DFT results

formula; space group; functional; remark; result
Mn6Mg4BaO15; Im-3m; r²SCAN+U; may be too low, without LO-TO splitting; highest phonon frequency 655 cm-1
BaAgAs; P63/mmc; r²SCAN+SOC; The undoped crystal's own electrons and holes change the coefficient by 10 μV/K or more up to 10¹⁸ per cm³ at 600 K and up to 10¹⁹ at 900 K, and the second set's often at heavier doping and lower temperature too. Those values hang on the gap, and on giving electrons and holes the same relaxation time. r2SCAN usually makes a gap too narrow. HSE06 gives these bands a gap of 0.65 eV; "undoped conductivity over relaxation time (300 K) 0.00054 ×10¹⁸ per Ω m s; undoped conductivity over relaxation time (600 K) 0.084 ×10¹⁸ per Ω m s; undoped conductivity over relaxation time (900 K) 0.70 ×10¹⁸ per Ω m s"